Crystal, Symmetry, Case, Method, Remark, Result
BaHN, #62, -, DFT (r2SCAN), -, static relative permittivity 19
TaNi2, #191, -, DFT (LDA), -, density of states within about 0.2 eV of the Fermi energy 1.224 states/eV per atom; average band velocity magnitude at EF 3.432 10⁵ m/s
CoRu3, #123, -, DFT (r2SCAN), -, cell length a 2.627 Å; lattice parameter c 7.369 Å; ρ 11.82 g/cc; mean nearest-neighbor separation 2.580 Å; Ru–neighbour distance averaged over the 12 closest atoms 2.632 Å
In4GaPAs4, #160, +1.5% biaxial strain in the (0001) plane, HISS, -, calculated Eg 0.8 eV
Sc2InYN4, #65, -, WC, doubtful: it includes the strain energy of another functional's geometry, formation energy per atom -1.6 eV/atom
Ca2Au, #139, -, SevenNet-0 (machine-learned potential), -, atomic volume 30 A^3/atom
SrTa2SO5, #8, -, DFT (r2SCAN), -, formation energy per atom -2.9 eV/atom
In2Al2P3As, R3m, "+2% uniaxial strain along [0001], other dimensions held", GFN1-xTB (tight binding), -, "E(ε) − E(0) 3.164 meV per atom; σ (uniaxial, tension positive) 2.153 GPa"
Ti3Zn2Ga, #123, +0.75% biaxial strain in the (001) plane, PET-OMat-S (machine-learned potential), -, atomic volume 16 A^3/atom
NiSiO3 (nickel metasilicate), #148, -1.5% uniaxial strain along [0001], PBEsol+U, -, maximum spin magnetic moment on a single atom 1.791 μ_B
Lu2AsTe, #160, -, DFT-PBEsol, -, atomic volume 24 A^3/atom
GaAl3PAs3, #8, -1% biaxial strain in the (010) plane, hybrid DFT (HSE06), -, calculated Eg (direct) 2.431 eV
Ag2ScInS4, I-4, -, DFT (r2SCAN), -, harmonic average of the effective mass of holes over crystal directions 2.065 m0; highest zone-center phonon frequency of the computed cell 348.6 cm-1; ΔE_mix vs. I-42d AgInS2 and I-42d AgScS2 5.957 meV per atom
KCuTe, #187, -, GW (G₀W₀@PBEsol), -, calculated Eg 1.3 eV
LaTiAs2, R-3m, -, DFT-PBEsol, -, atomic volume 22 A^3/atom
BeZnGe2N4, #82, -, PET-MAD-S 1.6+D3(BJ) (machine-learned potential), without LO-TO splitting, top zone-centre optical mode 779 cm-1
CaCd2Ag2, I4/mmm, -, optB88-vdW, -, atomic volume 24 A^3/atom
CdPbP2, #122, -, PET-OMAD-S (machine-learned potential), -, formation energy per atom 0.1 eV/atom
V2PdC, #160, -, PET-OMat-S (machine-learned potential), -, atomic volume 12 A^3/atom
Fr2AgGaF6, #225, "+1.5% biaxial strain in the (111) plane, other dimensions held", DFT (r2SCAN), without LO-TO splitting, top zone-centre optical mode 489 cm-1
MgIn2GeN4, I-42m, -, vdW-DF2, -, harmonic average of the effective mass of holes over crystal directions 0.193 m0
ScGa2AlN4, #166, -, hybrid DFT (HSE06), -, calculated Eg (direct) 3.520 eV
Mg5S4Te, #160, -, r²SCAN+D3(BJ), doubtful: it includes the strain energy of another functional's geometry, formation energy per atom -1.5 eV/atom
Ti3Co, #71, +1.5% shear strain between [100] and [001], DFT (r2SCAN), -, density of states within about 0.2 eV of the Fermi energy 1.087 states/eV per atom; average band velocity magnitude at EF 2.549 10⁵ m/s; E(ε) − E(0) 0.700 meV per atom; shearing stress 1.013 GPa